α-quartz germanium dioxide (P3$_{1}$21), complex of an interstitial H atom and a Hf dopant on a Ge site (H$_\text{i}$–Hf$_\text{Ge}$), defect charge 0, electron spin 1/2, point symmetry ~C1
functional: HSE06
remark: this charge is never the stable one
spin population summed over all Ge atoms: 0.45 electrons
spin population summed over all H atoms: 0.02 electrons
spin population summed over all Hf atoms: 0.06 electrons
spin population summed over all O atoms: 0.48 electrons